Simulation summary

LAK on r2SCAN geometries predicts that a Ga atom (bonded to 4 O at 1.83 to 1.90 Å) in amorphous multicomponent oxide with In, Ga and Zn cations in a mole ratio of 1:4:1 (defect-free quenched configuration #8) (remark: such values missed their lab check; a learned potential made the glass) has a ⁷¹Ga quadrupole coupling constant (C_Q) of 12.0 MHz.